Crystal & System & Theory & Length of the Cl–Sn bond formed in the reaction, in the product geometry [Å] \\
\hline
(001) SnF$_4$ & ligand transfer F* + SiCl4 → Cl* + SiFCl3, which hands Cl to a top Sn atom (originally bonded to 6 F), lateral cell area of 1.65 nm² & r2SCAN+rVV10 & 2.27 \\